Task: estimate the RPBE on r2SCAN geometries result for dissolved K in Pd2Si (space group P-62m) (rich limits set by the pure elements or spontaneous vacancies, ignoring other compounds) (remark: the same calculation in r2SCAN missed its lab check; this route is in doubt).
Answer: Q (V_Pd mechanism, equilibrium, Pd-rich, from the most stable site) 3.29 eV and activation energy for Pd-vacancy-mediated diffusion at equilibrium under Si-rich conditions, referenced to the most stable site 1.13 eV